Simulation summary

Compound	Space group	Method	Result
MgCdIn4O8	F-43m	SCAN	calculated band gap 1.9 eV
rhombohedral TiW2Si2C5	R3m	HSE06 hybrid DFT	density of states within about 0.2 eV of the Fermi level 0.264 states/eV per atom